Calculated properties

Within HSE06 on r2SCAN geometries, an O atom (bonded to 2 In and 1 Zn at 1.94 to 2.11 Å) in a-InGaZnO4 at a low density of 5.53 g/cm³ (quenched structure 7, no defects) (remark: such values missed their lab check; a learned potential made the glass; the sign means little, as η is near 1) is found to have a quadrupole coupling C_Q of ¹⁷O of -3.42 MHz.